beta-tungsten disilicide, Gd_W defect, substitution level 1/9 by HSE (remark: doubtful) => total spin magnetic moment of the cell 7.253 μ_B, maximum site-projected spin moment 7.001 μ_B
Sc5BiSe4 (No. 71) by GGA-PBEsol => formation energy -1.46 eV per atom
hexagonal vanadium diboride, N_i^{×} defect, 24-atom host supercell by DFT-LDA => density of states N(E) averaged over approximately EF ± 0.4 eV 0.412 states/eV per atom
SrMg5 (P6/mmm), Pb substituting for Mg (6-fold site), 3.33% Pb by vdW-DF-C09 => density of states N(E) averaged over approximately EF ± 0.4 eV 0.539 states/eV per atom
kesterite Ag2ZnGeSe4 by r2SCAN+rVV10 => calculated widest gap in the density of states around EF 0.672 eV, calculated HOMO-LUMO gap 0.672 eV
Sc5TiIn6(001) (No. 71), slab thickness = 19.9 Å by GGA-PBEsol => magnetic moment 0.21 μ_B/atom
half-Heusler TiNiGe(110), slab thickness = 9.9 Å by r²SCAN => calculated Eg (direct) 0.290 eV
CoNi2CuAl4 (No. 166), V_Cu^{×} defect, 32-atom host supercell by DFT-LDA => density of states N(E) averaged over approximately EF ± 0.4 eV 0.379 states/eV per atom
calcium hexafluoroplatinate (No. 148), Al_Pt defect, substitution level 1/4 by HSE => calculated widest gap in the density of states around EF 4.332 eV, calculated HOMO-LUMO gap 0.000 eV, total spin magnetic moment of the cell 0.992 μ_B, maximum site-projected spin moment 0.174 μ_B
MgHf12In3 (P4/mmm) by r²SCAN => density of states N(E) averaged over approximately EF ± 0.4 eV 0.808 states/eV per atom
K2CdSnS4(001) (No. 121), slab thickness = 6.7 Å by HSE => mean NN distance 2.546 Å, slab thickness d between the centres of the outermost atoms 7.396 Å, shortest interatomic distance 2.311 Å
Hg2Zn3SeTe4(11-20) (No. 160), slab thickness = 4.4 Å by N12 => valence band maximum below the vacuum level 5.13 eV